Computed values

Calculations on the (100) surface of NbW8 (I4/mmm) (9.5 Å film) with HSE12 yield a DOS near E<sub>F</sub> (about ±0.2 eV) of 0.382 states/eV per atom.
With HSE12s, we obtain for a Ti<sub>3</sub>NbHfC<sub>5</sub>(110) slab (#107) (film 6.6 angstroms in thickness) a DOS near E<sub>F</sub> (about ±0.2 eV) of 0.144 states/eV per atom.
With DFT-PBEsol, we obtain for the (110) surface of YRuRhSn (F-43m) (6.9 Å film) a DOS near E<sub>F</sub> (about ±0.2 eV) of 0.576 states/eV per atom.
With optPBE-vdW, we obtain for NiMoTiHf (#99) a DOS near E<sub>F</sub> (about ±0.2 eV) of 0.871 states/eV per atom and a mean magnitude of the group velocity on the Fermi surface of 3.214 10⁵ m/s.
With DFT-HSE06, we obtain for a Zr<sub>3</sub>YC<sub>2</sub>S<sub>2</sub>(11-20) slab (#156) (film 8.6 angstroms in thickness) a DOS near E<sub>F</sub> (about ±0.2 eV) of 0.307 states/eV per atom.
Calculations on a (010) film of WPt2 (about 8 Å thick, with Ir for the outermost Pt) with DFT-r2SCAN yield a DOS near E<sub>F</sub> (about ±0.2 eV) of 1.107 states/eV per atom.
With vdW-DF3-opt2, we obtain for ZnCu<sub>6</sub> (#148) a DOS near E<sub>F</sub> (about ±0.2 eV) of 0.275 states/eV per atom.
Calculations on the (001) surface of Ba2CuO4 (I4/mmm) (12.8 Å film) with rev-vdW-DF2 yield a DOS near E<sub>F</sub> (about ±0.2 eV) of 0.735 states/eV per atom.
With HISS, we obtain for an Ag<sub>2</sub>Nb<sub>3</sub>(110) slab (#139) (film 4.7 angstroms in thickness) a DOS near E<sub>F</sub> (about ±0.2 eV) of 0.621 states/eV per atom.
Calculations on the (10-10) surface of Ca2RhZn3 (P63/mmc) (13.8 Å film) with DFT (LDA) yield a DOS near E<sub>F</sub> (about ±0.2 eV) of 0.558 states/eV per atom.
Calculations on Ca3MgIn4 (P4/mmm) with r2SCAN+D3(BJ) yield a DOS near E<sub>F</sub> (about ±0.2 eV) of 0.326 states/eV per atom.
Calculations on the (10-10) surface of Ni5Si (P-62m) (11.0 Å film) with DFT-HSE06 yield a DOS near E<sub>F</sub> (about ±0.2 eV) of 0.634 states/eV per atom.
Calculations on the (100) surface of ZrTaAg (P4/nmm) (6.8 Å film) with DFT-r2SCAN yield a DOS near E<sub>F</sub> (about ±0.2 eV) of 1.101 states/eV per atom.
Calculations on a thin film exposing the (110) face of Pd<sub>5</sub>ZrCa<sub>4</sub> (approximately 10 Å thick, {110} in cubic notation) with SG4 (remark: doubtful) yield a DOS near E<sub>F</sub> (about ±0.2 eV) of 0.541 states/eV per atom.
Calculations on a 2D form of TaSeTe (#156) (2-layer stack) with r2SCAN+D3(BJ) yield a DOS near E<sub>F</sub> (about ±0.2 eV) of 0.641 states/eV per atom.
With vdW-DF-cx, we obtain for a 2D form of MoNbS<sub>2</sub>Se<sub>2</sub> (#12) (thickness 1 layer) a DOS near E<sub>F</sub> (about ±0.2 eV) of 0.574 states/eV per atom.